Calculated properties

According to r2SCAN+rVV10, BaNiIn (P21/m) has a V/N of 28.2 Å^3/atom.